{"formula": "dissociation of adsorbed MoO2Cl2 into MoOCl2* and O* on Si-terminated Mo3Si(110) bearing 3.7 N(CH3)2 per nm²", "case": "1.35 nm² cell", "xc": "rev-vdW-DF2", "remark": "the layer rearranges into a higher form than its reference, and a lower one may exist; the search may have missed a lower arrangement of the layer", "dTS(Mo-O), breaking bond [Å]": 2.66, "modulus of the imaginary harmonic frequency of the transition structure on a rigid slab [cm-1]": 187, "net charge on the adsorbate at the saddle point (Bader partitioning) [e]": -2.82, "ΔZPE‡ (forward) [eV]": -0.03}